## RuRh [P4/mmm]
DFT-HSE06 results
calculated bandgap energy: 0.00 eV

## Pt2Cd2SSe3 [R3m]
HSEsol results
calculated bandgap energy: 0.00 eV

## BaCdOSe [P6_3mc]
PBEsol+D3 results
calculated bandgap energy: 1.48 eV

## HgCd3Se3Te [P3m1], cell parameters taken from HgZn3Se3Te
M06-SX results
calculated bandgap energy: 0.77 eV

## AlSiP [Cm]
DFT-r2SCAN results
calculated bandgap energy: 1.37 eV

## CuIn2 [Fm-3m]
r2SCAN+D3(BJ) results
calculated bandgap energy: 0.00 eV

## Na2LiInBrCl5 [P1]
DFT-HSE06 results
calculated bandgap energy: 4.85 eV

## chalcopyrite ZnSnN2 [I-42d], at 2.5 GPa
BLYP+U results
calculated bandgap energy: 0.20 eV